First-principles data

DFT-PBEsol gives the (001) trirutile Ta2MgO6 surface (thickness t = 4.6 Å) an average distance from each atom to its closest neighbor of 1.873 Å, a separation of the film's two opposite outermost atomic planes of 4.078 Å and a smallest interatomic separation of 1.821 Å.

DFT-PBEsol gives the (010) SnGeSb2Te5 surface (Cm) (thickness t = 9.2 Å) an average distance from each atom to its closest neighbor of 2.864 Å, a separation of the film's two opposite outermost atomic planes of 6.845 Å and a smallest interatomic separation of 2.703 Å.

DFT-PBE predicts that the (110) surface of Fe3CoB2 (Fmm2) (5.4 Å film) has an average distance from each atom to its closest neighbor of 2.056 Å, a separation of the film's two opposite outermost atomic planes of 4.711 Å and a smallest interatomic separation of 1.971 Å.

rev-vdW-DF2 predicts that a 2D sheet of Tl2ClI (Amm2) (1 layer thick) has an average distance from each atom to its closest neighbor of 3.117 Å, a height difference Δz between the highest and lowest atoms of 3.286 Å and an a-axis length of 4.765 Å.

r2SCAN+D3(BJ) predicts that a 2D sheet of WAsBr (P6_3mc) (1 layer thick) has an average distance from each atom to its closest neighbor of 2.580 Å, a height difference Δz between the highest and lowest atoms of 3.536 Å and an a-axis length of 3.275 Å.

DFT-PBEsol gives the (010) In2Mg surface (C2/m) (thickness t = 6.5 Å) an average distance from each atom to its closest neighbor of 3.156 Å, a separation of the film's two opposite outermost atomic planes of 4.489 Å and a smallest interatomic separation of 3.099 Å.

DFT-PBEsol predicts that the (010) α-V2O5 surface (thickness t = 11.5 Å) has an average distance from each atom to its closest neighbor of 1.696 Å, a separation of the film's two opposite outermost atomic planes of 10.15 Å and a smallest interatomic separation of 1.591 Å.

DFT-r2SCAN gives the (001) Pd surface (Fm-3m) (thickness t = 5.9 Å) an average distance from each atom to its closest neighbor of 2.742 Å, a separation of the film's two opposite outermost atomic planes of 3.849 Å and a smallest interatomic separation of 2.742 Å.

DFT-PBEsol gives the (100) SnNiCuAg surface (Pmn2_1) (thickness t = 8.7 Å) an average distance from each atom to its closest neighbor of 2.587 Å, a separation of the film's two opposite outermost atomic planes of 6.820 Å and a smallest interatomic separation of 2.509 Å.

DFT (LDA) predicts that the (100) WNbO4 surface (Cmmm) (thickness t = 6.9 Å) has an average distance from each atom to its closest neighbor of 1.932 Å, a separation of the film's two opposite outermost atomic planes of 6.842 Å and a smallest interatomic separation of 1.859 Å.

DFT-PBEsol predicts that the (100) Ga3P2As surface (Imm2) (thickness t = 7.8 Å) has an average distance from each atom to its closest neighbor of 2.350 Å, a separation of the film's two opposite outermost atomic planes of 6.469 Å and a smallest interatomic separation of 2.324 Å.

DFT-PBE predicts that the (010) Sb4SeTe5 surface (C2/m) (thickness t = 4.2 Å) has an average distance from each atom to its closest neighbor of 2.745 Å, a separation of the film's two opposite outermost atomic planes of 4.410 Å and a smallest interatomic separation of 2.647 Å.

DFT-PBE gives the (110) NbTe4 surface (P4/mcc) (thickness t = 18.7 Å) an average distance from each atom to its closest neighbor of 2.873 Å, a separation of the film's two opposite outermost atomic planes of 18.13 Å and a smallest interatomic separation of 2.765 Å.

DFT-PBE gives the (11-20) surface of TaNbC2 (P-6m2) (9.2 Å film) an average distance from each atom to its closest neighbor of 2.166 Å, a separation of the film's two opposite outermost atomic planes of 7.518 Å and a smallest interatomic separation of 2.029 Å.

DFT-PBEsol predicts that the (001) marcasite CrSb2 surface (thickness t = 6.3 Å) has an average distance from each atom to its closest neighbor of 2.624 Å, a separation of the film's two opposite outermost atomic planes of 5.071 Å and a smallest interatomic separation of 2.614 Å.

DFT-PBE gives a (001) film of WSi2 (about 8 Å thick, with Ge for the outermost Si) an average distance from each atom to its closest neighbor of 2.635 Å, a height difference Δz between the highest and lowest atoms of 6.839 Å and a distance from a substituted site to the nearest host atom in the film of 2.741 Å.

DFT-PBEsol gives the (11-20) CuPt-ordered In2AsSb surface (thickness t = 6.7 Å) an average distance from each atom to its closest neighbor of 2.680 Å, a separation of the film's two opposite outermost atomic planes of 5.187 Å and a smallest interatomic separation of 2.613 Å.

PBE+D3(BJ) predicts that a 2D sheet of MoSeTe (Pnma) (2-layer stack) has an average distance from each atom to its closest neighbor of 2.627 Å, a height difference Δz between the highest and lowest atoms of 10.71 Å and an average spacing between adjacent layers of 6.543 Å.

DFT-PBEsol gives the (10-10) wurtzite AlP surface (thickness t = 10.0 Å) an average distance from each atom to its closest neighbor of 2.325 Å, a separation of the film's two opposite outermost atomic planes of 8.233 Å and a smallest interatomic separation of 2.258 Å.

DFT-PBEsol predicts that the (11-20) Al2Ga3P5 surface (R3m) (thickness t = 5.8 Å) has an average distance from each atom to its closest neighbor of 2.338 Å, a separation of the film's two opposite outermost atomic planes of 4.272 Å and a smallest interatomic separation of 2.317 Å.

DFT-PBEsol predicts that a (110) film of InAs (about 11 Å thick, with Sb for the outermost As) has an average distance from each atom to its closest neighbor of 2.639 Å, a height difference Δz between the highest and lowest atoms of 9.596 Å and a distance from a substituted site to the nearest host atom in the film of 2.747 Å.

DFT-PBEsol predicts that the (100) CrLuO3 surface (Pnma) (thickness t = 8.2 Å) (remark: not the ground state) has an average distance from each atom to its closest neighbor of 1.962 Å, a separation of the film's two opposite outermost atomic planes of 7.251 Å and a smallest interatomic separation of 1.861 Å.

DFT-PBEsol gives the (11-20) Cd2SeTe surface (P3m1) (thickness t = 13.3 Å) an average distance from each atom to its closest neighbor of 2.649 Å, a separation of the film's two opposite outermost atomic planes of 11.92 Å and a smallest interatomic separation of 2.560 Å.

DFT-PBE predicts that the (100) surface of Ti6CN5 (C2/m) (9.0 Å film) has an average distance from each atom to its closest neighbor of 2.059 Å, a separation of the film's two opposite outermost atomic planes of 7.472 Å and a smallest interatomic separation of 2.002 Å.